Q: What does LAK on r2SCAN geometries give for an O atom (bonded to 1 In, 1 Ga and 2 Zn; 3.02 Å from the defect) at an O vacancy (charge 0; the missing O was bonded to 1 Ga and 3 Zn; nearest metals Ga at 1.5 Å, Zn at 1.5 Å, Zn at 2.6 Å, Zn at 2.7 Å and Ga at 3.6 Å) in InGaZnO₄ in the amorphous state (remark: such values missed their lab check; a learned potential made the glass)?
A: The ¹⁷O quadrupole coupling C_Q (eQV_zz/h) is 2.99 MHz.